Calculated properties

| compound | symmetry | system | method | result | expt. |
|---|---|---|---|---|---|
| YFe2Si2 | I4/mmm | +2% biaxial strain in the (001) plane | PET-OMat-S (machine-learned potential) | V/N 15.2 Å³/atom | - |
| Al3GaAs4 | P-43m | -2.25% biaxial strain in the (111) plane, other dimensions held | HSE06 hybrid DFT | calculated band gap E$_g$ 1.93 eV | unstrained Ga0.25Al0.75As (alloy, F-43m): band gap 2.0 eV (300 K, indirect, Schottky barrier photoresponse) |
| Ru$_4$LaGdSi$_4$ | Cmmm | +1% biaxial strain in the (010) plane | r2SCAN meta-GGA | calculated band gap E$_g$ 0.00 eV | - |
| TiNbO4 | Pmn21 | -2.4% biaxial strain in the (100) plane | DFT (PBEsol) | V/N 10.7 Å³/atom | - |
| B2 PdAl | Pm-3m | at 20 GPa | revPBE | V/N 13.3 Å³/atom | - |
| manganese disulfide (MnS$_2$) | Fd-3m | spins ferromagnetic | r²SCAN+rVV10 | average DOS within approximately ±0.4 eV of the Fermi level 0.171 states/eV per atom; spin polarization near the Fermi level 13.83 %; highest spin moment of any atom 3.048 Bohr magnetons | MnS2 (pyrite, Pa-3): ordered moment 5 μB (for Mn) |
| FeMnTe$_2$ | P-3m1 | +1% uniaxial strain along [0001] | DFT (PBE) | cell parameter a 4.131 Å; length of lattice vector c 5.379 Å; density ρ 7.644 g cm⁻³; mean nearest-neighbour (NN) spacing 2.674 Å; distance from tellurium to the closest atom in its first coordination shell 2.669 Å; longest Te–X distance (X = first-shell neighbor) 2.813 Å | - |
| Ir$_6$MoTi$_5$ | Pm | - | DFT (PBEsol) | cell parameter a 5.408 Å; b lattice parameter 4.432 Å; length of lattice vector c 7.420 Å; density ρ 14.03 g cm⁻³; mean nearest-neighbour (NN) spacing 2.605 Å; β (conventional cell) 97.73 deg | - |